First-principles data

1. Nb2CoAl8 [P4/mmm, #123]: SCAN enthalpy of formation -0.37 eV atom⁻¹
2. Hf4Al2CB [P-3m1]: PET-MAD-S 1.6 (machine-learned potential) enthalpy of formation -0.60 eV atom⁻¹
3. arsenopyrite-type RuSbTe: WC (remark: doubtful: it includes the strain energy of another functional's geometry) enthalpy of formation -0.32 eV atom⁻¹
4. AlGa3CO4 [Cc, #9]: r²SCAN+D4 (remark: doubtful: it includes the strain energy of another functional's geometry) enthalpy of formation -1.79 eV atom⁻¹